Calculated properties

Li on Zn's site next to Si on Ga's site in InGaZnO4 [P2/m] (with its cations ordered, net spin 1 μB at charge +1 and 0 μB at charge 0) was studied in DD-r²SCAN (remark: such barriers missed their lab check, and real ones can be far lower), where its classical electron-capture energy barrier from the crossing of the configuration-coordinate curves, initial charge +1 equals 0.59 eV.
The reaction B-O + H2 → B-H + H-O of one molecule with one B-O bond in borosilicate glass with a 4:15 molar ratio of boron to silicon (model composition Si₃₀B₈O₇₂) (lowest value found among bonds of this type) was studied in PBE0-D3(BJ) on r²SCAN+rVV10 geometries (remark: barely checked against measurements; the glass is a bond-switching model; probably about 0.2 eV too low, to judge by coupled cluster on molecules), where its energy of the activated complex relative to the free gas and the bare glass equals 1.74 eV.
Within r²SCAN+rVV10//rev-vdW-DF2, C adatom on Si-precovered (13.7 per nm²), Si-terminated NbSi₂(101̄2) (surface cell area 1.53 nm²) (remark: the same calculation in rev-vdW-DF2 missed its lab check on clean surfaces; the layer has a lower arrangement that the search missed) is found to have a formation energy referenced to gas-phase CH₄ and H₂ of 1.61 eV and a change in adsorbate binding energy from the clean surface (positive = weakened, negative = strengthened) of -0.41 eV.
Within PBEsol on r²SCAN+rVV10 geometries, a hexagonal wurtzite Al₀.₆₇Sc₀.₃₃N(0001) slab between the Ti-terminated (111) surfaces of two TiN electrodes shorted together (8 cation planes thick, ordered alloy with zigzag chains of the rarer cation, rock-salt TiN strained to fit the film, single domain, with 1/3 O added for each outermost cation at its top interface, polarized toward the top interface) (remark: not checked against measurements; the electrode is strained by up to 5.6%) is found to have an out-of-plane electric field in the film (negative when opposite to the polarization) of 4.6 MV/cm.
Within HSE06 (partly with r²SCAN force constants) + T-matrix and Boltzmann transport, a Sb-for-Mg substitution in MgO (-1 charge state, excluding phonon scattering by free carriers) (remark: the same calculation in r2SCAN missed its lab check on dopants that give free carriers; the defect's scattering is probably a little low; may not be converged in the phonon mesh) is found to have a number density of defects degrading the 300 K lattice thermal conductivity by 10% of 4.2e+18 per cm³ and a number density of defects degrading the 300 K lattice thermal conductivity by 50% of 6.8e+19 per cm³.
A Se-for-O substitution in bixbyite In₂O₃ (charge +1, spin 1/2, about C1 symmetry, nucleus: In with 5 O at 2.09 to 2.24 Å and 1 Se at 2.90 Å, 2.9 Å from the atom with the most spin) was studied in PBEsol on HSE06 geometries (remark: this charge is never the stable one; the sign means little, as η is near 1), where its quadrupolar coupling constant CQ of ¹¹⁵In equals 133 MHz.
The etch step (*C)2(*CH)CH + CH3(g) → (*C)2(*CH)C• + CH4(g) (CH3• taking H) on diamond(100)-(2×1) with 1 H per dimer carbon (2 per dimer) (1.01 nm² surface cell) was studied in transition-state theory on HSE06-D3(BJ)//r²SCAN+rVV10 with a CCSD(T) cluster correction (remark: this method missed its lab check on barriers; semilocal DFT tends to lower or remove radicals' barriers), where its common logarithm of the rate in s⁻¹ per empty site for crossing the barrier from the gas at 1 Torr and 25 °C equals -4.8, its common logarithm of the rate in s⁻¹ per empty site for crossing the barrier from the gas at 1 Torr and 250 °C equals -1.2, its common logarithm of the rate in s⁻¹ per empty site for crossing the barrier from the gas at 1 Torr and 600 °C equals 1.0 and its log₁₀[k(25 °C)/s⁻¹] for reaction from the adsorbed complex equals 1.2.
Within HSE06 hybrid DFT, the •Si≡O3 defect near the interface of SiO₂ on Si-strained Si₀.₇₅Ge₀.₂₅(110) (4.3 Å into the amorphous SiO2 from interface 2, total charge 0, reaction: Si• + HCl → Si-Cl + H) (remark: one path at one site in one model; an end point may not be fully relaxed; not checked against measurements) is found to have a relative energy of the initial state (zero: separated neutral dangling bond and HCl gas molecule) of 0.82 eV, an EFS − E(DB⁰) − E(HCl, gas) of -0.04 eV and a total-energy change from separated reactants to separated products of -0.12 eV.
Within r²SCAN+rVV10, an antipolar o-HfO₂ (001) film (Pbca, freestanding, 6 cation layers thick) (indexed on a 10.0 × 5.2 × 5.0 Å cell, bare, doped with 1 La for Hf and 1 interstitial H per 52 Å² cell, dopants in the middle layers) (remark: not checked against measurements; the k-mesh can miss a band edge) is found to have an IE (higher-E_vac face) of 7.09 eV, an IE (lower-E_vac face) of 6.12 eV, an EEA on the high-vacuum-level side of the film of 3.18 eV, a depth of the conduction band minimum below the lower of the two surface vacuum levels of 2.22 eV and a calculated band gap (counting any surface states) of 3.90 eV.
Within HSE06 on r²SCAN geometries, an O atom (bonded to 2 Ga and 1 Zn; 2.81 Å from the defect) at an O vacancy (charge 0; the missing O was bonded to 3 Ga; nearest metals Ga at 1.4 Å, Ga at 1.6 Å, Ga at 2.0 Å, Zn at 3.4 Å and Ga at 3.5 Å) in amorphous gallium zinc oxide with an atomic Ga:Zn ratio of 2:1 (remark: such values missed their lab check; a learned potential made the glass) is found to have a C_Q(¹⁷O) of 6.06 MHz.
Within ωB97M-V/C-PCM//B3LYP-D4, Ge–Si scission in SiGe by F⁻(aq) with NH₄⁺(aq) (cluster model: GeH(OH)₂-SiH₃) (reactants plus 3 explicit H2O, preformed etchant complex conc. 1 M, associative mechanism) (remark: this method missed its lab check) is found to have a ΔGRC relative to isolated reactants (T = 25 °C) of 12.3 kJ/mol, an activation free energy from the separated reactants to the first transition state (Ge–F bond formation) at 25 °C of 35.0 kJ/mol, a G_rel of the 1st intermediate (adduct, T = 25 °C, referenced to separated reactants) of 20.0 kJ/mol, a ΔG‡(TS2) with respect to the separated reactants for Ge–Si bond scission at 25 °C of 131.1 kJ/mol, a ΔG of the second intermediate vs. separated reactants (bond broken, new group bound to the center, 25 °C) of 121.2 kJ/mol and a Gibbs free energy of TS3 (H transfer) relative to the separated reactants at 25 °C of 125.9 kJ/mol.
Within HSE06 hybrid DFT, an interstitial Pd atom in ordered Hf₀.₅Zr₀.₅O₂ [No. 65] (remark: a lower state may be missing; this method missed its lab check on levels) is found to have a zero-phonon line for electron capture in charge state +2 of 2.76 eV, a reorganisation energy λ for electron capture by a centre of charge +2 of 1.50 eV, a free-to-bound emission peak (radiative electron capture, initial q = +2) of 1.26 eV and a full width at half maximum of the emission band at room temperature for electron capture at charge +2 of 0.81 eV.
Within transition-state theory with Eckart tunneling on PBE0-D3(BJ)//ωB97X-D3(BJ), the gas-phase ligand exchange SiBr4 + Al(N(CH3)2)3 → SiBr3N(CH3)2 + Al(N(CH3)2)2Br (remark: not checked against measurements) is found to have a log₁₀ of the rate coefficient in cm³ molecule⁻¹ s⁻¹ at 100 °C in the high-pressure limit of -17.2, a log₁₀ of the rate coefficient in cm³ molecule⁻¹ s⁻¹ at 200 °C in the high-pressure limit of -16.9, a log₁₀ of the rate coefficient in cm³ molecule⁻¹ s⁻¹ at 300 °C in the high-pressure limit of -16.7 and a log₁₀ of the rate coefficient in cm³ molecule⁻¹ s⁻¹ at 400 °C in the high-pressure limit of -16.5.
the elementary step CHCCHCHO* + * → CCHCHO* + CH* on Pt(111) was studied in rev-vdW-DF2 (remark: not checked against measurements), where its surface reaction energy ΔE, each adsorbate in its own cell equals -0.67 eV.
Within r²SCAN on HSE06 geometries, Ca on Al's site next to Cl on O's site in alpha-Al2O3 [R-3c] (charge +1, spin 1/2, about C1 symmetry, nucleus: O with 3 Al at 1.85 to 1.94 Å, 1 Ca at 2.09 Å and 1 O at 2.09 Å, 2.09 Å from the atom with the most spin) is found to have a ¹⁷O nuclear quadrupole coupling e²Qq/h of -5.52 MHz and a Voronoi atomic spin population ρ of 0.386 electrons.
Within HSE06 hybrid DFT, an interface-adjacent O vacancy for o-HfO₂(100) on a-Al₂O₃ (depth 4.6 Å in o-HfO₂ (from interface 2), 3-fold Hf-coordinated site) (remark: one site in one model; shallow levels aren't counted) is found to have a stable charge q for EF at the VBM of orthorhombic HfO₂ of 2 e and a thermodynamically stable charge state at EF = E_CBM of orthorhombic HfO₂ of -2 e.
RhCl(PF₃) + HBr → RhHBrCl(PF₃) (gas phase, oxidative addition) was studied in r²SCAN-D4//ωB97X-D3(BJ) (remark: the same calculation in ωB97M-V missed its lab check on transition metals' reaction enthalpies), where its heat of reaction ΔH at 298 K equals -178.4 kJ/mol.
An In-for-Ga substitution adjacent to a Ga vacancy in GaN (charge -3, atom: In with 4 N at 2.03 to 2.16 Å, part of the defect) was studied in HSE06 ΔSCF on r²SCAN geometries (remark: such values missed their lab check, which had only other elements), where its In 3d core-level shift with respect to In_Ga in the 0 charge state equals -1.40 eV.
Within r²SCAN ΔSCF, a Ga atom (with a share of the trapped electrons; neighbours O at 1.90, 1.94 and 1.95 Å; nearest metal Zn at 2.49 Å; 1.61 Å from the defect) at an O vacancy with one H 3.6 Å away (charge -1; as H on metal; the missing O was bonded to 3 In and 1 Ga; the metals nearest to the vacant site are Zn at 1.5 Å, Ga at 1.6 Å, In at 2.5 Å, Zn at 2.8 Å and Zn at 3.5 Å) in amorphous In-Ga-Zn-O (In:Ga:Zn = 3:1:2) (remark: not checked against measurements; a learned potential made the glass; it may ionize in a larger cell; metals trap two of the electrons, and in HSE06 such forms are almost never as stable as charge +1; without the cell's charged background, about 0.2 eV higher per unit of positive charge) is found to have a ΔBE(Ga 2p) relative to the Ga mean in the defect-free film of -0.49 eV.
An In atom (bonded to 6 O; 2.65 Å from the defect) at interstitial H (charge +1; as a hydroxyl; nearest metals Zn at 2.3 Å, In at 2.6 Å, In at 2.6 Å, In at 2.6 Å and In at 3.0 Å) in amorphous In-Ga-Zn-O (In:Ga:Zn = 3:1:1) was studied in HSE06 on r²SCAN geometries (remark: such values missed their lab check, which had only other elements; a learned potential made the glass; the structure isn't a minimum in HSE06; includes a lasting rearrangement of the glass), where its ¹¹⁵In C_Q equals -187 MHz.
The reaction Si2H6(g) + H* → SiH3* + SiH4(g) (exchange with a surface group; the molecule's Si atom gives one of its own H atoms to the leaving group, and takes the surface's) at a surface Sn atom next to Ge on Ge(001)-2x1:H (2.56 nm² surface cell) was studied in ωB97M-V//r²SCAN+rVV10 with a CCSD(T) cluster correction (remark: not checked against measurements), where its energy of adsorption before reaction, with negative values for bound states equals -0.46 eV, its energy change on going from the separated reactants to the separated products equals -0.52 eV, its reaction energy ΔE, separated reactants → adsorbed products (before desorption) equals -0.75 eV and its desorption energy of the volatile product equals 0.23 eV.
rock salt ZnO with S on 8.33% of the anion sites (unstrained Zn₄₈O₄₄S₄ supercell) was studied in r2SCAN meta-GGA (remark: the same calculation in r2SCAN+rVV10 missed its lab check), where its energy relative to the wurtzite phase equals 280.1 meV per formula unit.
Within ωB97X-D3(BJ), the transition state for the gas-phase protolysis reaction GaH₂F + H₂ → GaH₃ + HF (singlet reaction channel) is found to have a breaking Ga–F bond length of 2.02 Å, a Mayer bond order (MBO) of the Ga–F bond being broken of 0.45, a breaking H-H bond distance of 1.05 Å, a Mayer bond order of the breaking H-H bond of 0.41, a forming Ga–H bond length of 1.77 Å and a Mayer bond order (MBO) of the Ga–H bond being formed of 0.52.
HF-mediated Si–N bond cleavage in the Si(NHSiH₃)₂(NH₂)-NHSiH₃ cluster model of SiN_x in water (explicit solvation by 3 further H2O, 1 mol dm⁻³ etchant, by an associative mechanism) was studied in ωB97M-V/C-PCM//B3LYP-D4 (remark: this method missed its lab check; in ωB97M-V/SMD it lies below a neighboring minimum, so is no barrier from that side), where its ΔG(TS2, 2 H transfers) vs. separated reactants at 25 °C equals 32.4 kJ/mol.
one Mn atom adsorbed on the Ag(111) slab with an applied equibiaxial tensile strain of 3% was studied in DFT (PBEsol) (remark: not checked against measurements), where its lowest hopping diffusion barrier equals 0.052 eV.
Within RPBE, Mn diffusion along the Σ27 (115)[1-10] symmetric tilt grain boundary in fcc Cu (remark: the same calculation in r2SCAN missed its lab check) is found to have an activation energy for diffusion along [11̄0] (including any defect formation energy) of 1.36 eV and an activation energy for diffusion along [552̄] (including any defect formation energy) of 1.56 eV.
Within LAK on r²SCAN geometries, an In atom (neighbours O at 2.11, 2.12, 2.14, 2.16 and 2.36 Å; nearest metal Ga at 2.98 Å; 2.35 Å from the defect) at an O vacancy with one H 2.3 Å away (charge 0; as H on metal; the missing O was bonded to 4 In; the metals nearest to the vacant site are In at 1.9 Å, In at 2.3 Å, In at 2.6 Å, In at 2.8 Å and In at 3.5 Å) in amorphous In-Ga-Zn-O (In:Ga:Zn = 2:1:1) (remark: a learned potential made the glass; this form is never the stable one in HSE06) is found to have an atomic s spin population ρs in the PAW sphere of 0.005 electrons, a p-electron spin moment of the atom within its PAW sphere of 0.008 electrons and a net spin of d character in the atom's projector augmented-wave sphere of 0.005 electrons.
the PH* dissociation step to H* + P* on tetragonal-phase MoSi₂(110), Mo/Si termination was studied in r²SCAN+rVV10//rev-vdW-DF2 (remark: the same calculation in rev-vdW-DF2 missed its lab check; the saddle is mainly another motion than the bond's breaking), where its forward activation barrier from the adsorbed reactant equals 0.21 eV.
Si(OEt)4 adsorbed on bare Ta(110) (non-dissociative adsorption, θ = 0.81 nm⁻²) was studied in rev-vdW-DF2 (remark: at best metastable, as a reacted form is lower in r2SCAN+rVV10), where its d_min(O_ads-Ta_surf) equals 2.10 Å.
Within r²SCAN+rVV10, the initially bare TiO₂-terminated tetragonal SrTiO₃(001) surface with 2 Br in place of each of 2.5 O per nm² (1.21 nm² surface cell) (remark: a rebuilt layer, which a real surface needn't reach; from a provisional projection) is found to have a mean ICOHP of the intact Sr–O back bonds before modification, for surface Sr bonded to 1 Br of the added atoms of -0.59 eV and a mean ICOHP of the intact Sr–O back bonds after modification, for surface Sr bonded to 1 added Br of -0.47 eV.
Within optB88-vdW//rev-vdW-DF2, OH* + * → H* + O* on Al-terminated Ni₂Al₃(101̄1), with * a surface site (remark: not checked against measurements) is found to have a surface reaction energy ΔE, each adsorbate in its own cell of -0.87 eV.
Within r2SCAN meta-GGA, a P antisite on the In site adjacent to a P antisite on the In site in InP (charge +2, atom: P with 4 P at 2.23 to 2.26 Å, part of the defect) is found to have a ground-state Bader charge of P of 0.04 e and a change in P Bader charge relative to the perfect crystal of 0.86 e.